| Crystal | Space group | System | Method | Result |
|---|---|---|---|---|
| YWO4 | C2/c | neutral H interstitial, 24-atom cell | DFT (PBEsol) | electronic density of states near the Fermi level (within about 0.4 eV) 0.327 states/eV per atom |
| MgCo6SbAs3 | P-6m2 | neutral Co vacancy (4-fold site), 33-atom cell | r2SCAN+rVV10 | electronic density of states near the Fermi level (within about 0.4 eV) 0.535 states/eV per atom; spin polarization near EF -3.74 %; net spin magnetic moment per cell 12.25 μB; maximum spin magnetic moment on a single atom 1.252 μB |
| YNi4As2 | P42/mnm | - | DFT (PBEsol) | electronic density of states near the Fermi level (within about 0.4 eV) 0.739 states/eV per atom |
| YbScBi4O8I2 | I4/mmm | - | r2SCAN meta-GGA | electronic density of states near the Fermi level (within about 0.4 eV) 0.335 states/eV per atom; enthalpy of mixing ΔH_mix from the P4/mmm end members YbBi2O4I and ScBi2O4I -11.01 meV atom⁻¹ |
| L10 AuCu | - | germanium atom occupying a gold lattice site, Ge doping level: 6.25% | r2SCAN+SOC | electronic density of states near the Fermi level (within about 0.4 eV) 0.288 states/eV per atom |
| Ti2MnTe6 | - | neutral tellurium vacancy (next to 1 Mn and 2 Ti) in a sheet, periodic cell with 27 atoms | DFT-LDA | electronic density of states near the Fermi level (within about 0.4 eV) 0.610 states/eV per atom; spin polarization near EF -19.86 %; net spin magnetic moment per cell 8.006 μB; maximum spin magnetic moment on a single atom 2.900 μB |
| Hf2Ni3CuAl2 | P3m1 | iron atom occupying a nickel lattice site (next to 3 Al, 1 Cu, 4 Hf and 3 Ni), Fe doping level: 16.7% | HISS | electronic density of states near the Fermi level (within about 0.4 eV) 0.271 states/eV per atom |
| CaNi4Sb2 | P42/mnm | neutral interstitial hydrogen, periodic cell with 28 atoms | HSE06 hybrid DFT | electronic density of states near the Fermi level (within about 0.4 eV) 0.509 states/eV per atom |
| La9In3C2 | P-3m1 | neutral interstitial nitrogen, periodic cell with 28 atoms | OFR2 | electronic density of states near the Fermi level (within about 0.4 eV) 0.698 states/eV per atom |
| Zr4CoNiPt2 | Pm | - | SG4 | electronic density of states near the Fermi level (within about 0.4 eV) 0.789 states/eV per atom; enthalpy of mixing ΔH_mix from the Pmc21 end members Zr2CoPt and Zr2NiPt -4.293 meV atom⁻¹ |
| MnFePtNi5 | Pmmm | molybdenum atom occupying a manganese lattice site, 1/4 substitution | r2SCAN meta-GGA | electronic density of states near the Fermi level (within about 0.4 eV) 0.590 states/eV per atom; spin polarization near EF -32.91 %; net spin magnetic moment per cell 39.01 μB; maximum spin magnetic moment on a single atom 3.844 μB |
| NbMo3S4Se4 | P-6m2 | neutral selenium vacancy (next to 3 Mo), periodic cell with 36 atoms | MS-PBEl | electronic density of states near the Fermi level (within about 0.4 eV) 0.275 states/eV per atom |
| Pt2CuZn | I4/mmm | neutral platinum antisite on the copper site, periodic cell with 32 atoms | HSE06 hybrid DFT | electronic density of states near the Fermi level (within about 0.4 eV) 0.308 states/eV per atom |
| HfTaSnSe6 | Cm | neutral interstitial hydrogen, periodic cell with 27 atoms | rVV10 | electronic density of states near the Fermi level (within about 0.4 eV) 0.239 states/eV per atom |
| TiNbS4 | P2/m | - | optPBE-vdW | electronic density of states near the Fermi level (within about 0.4 eV) 0.487 states/eV per atom; enthalpy of mixing ΔH_mix from the P-3m1 end members TiS2 and NbS2 1.476 meV atom⁻¹ |
| La6In2N | Fm-3m | arsenic atom occupying a nitrogen lattice site, 1/4 substitution | r2SCAN+SOC | electronic density of states near the Fermi level (within about 0.4 eV) 0.957 states/eV per atom |
| TaIrCoAl | P4mm | neutral Co-on-Ta antisite, 32-atom cell | r2SCAN+rVV10 | electronic density of states near the Fermi level (within about 0.4 eV) 0.566 states/eV per atom |
| Nb3B2 | P4/mbm | lead atom occupying a niobium lattice site (12-fold site), Pb doping level: 16.7% | DFT (PBEsol) | electronic density of states near the Fermi level (within about 0.4 eV) 0.472 states/eV per atom |
| Sr2Pd4ZnSi3 | P-4m2 | Sb substituting for Si (4-fold site), 1 in 12 | r2SCAN meta-GGA | electronic density of states near the Fermi level (within about 0.4 eV) 0.458 states/eV per atom |
| CoAu2CuSn4 | P3m1 | - | r2SCAN+SOC | electronic density of states near the Fermi level (within about 0.4 eV) 0.456 states/eV per atom |
| BaSr2Mg | C2/m | silver atom occupying a magnesium lattice site, 1/8 substitution | HSEsol | electronic density of states near the Fermi level (within about 0.4 eV) 0.919 states/eV per atom |
| YRhPt | Imma | - | r2SCAN+SOC | electronic density of states near the Fermi level (within about 0.4 eV) 0.699 states/eV per atom |
| Sr2PtNSb | P4/mmm | yttrium atom occupying a strontium lattice site, 1/12 substitution | DFT-LDA | electronic density of states near the Fermi level (within about 0.4 eV) 0.343 states/eV per atom |
| Y6PdCu5 | Cmmm | - | r2SCAN meta-GGA | electronic density of states near the Fermi level (within about 0.4 eV) 0.634 states/eV per atom |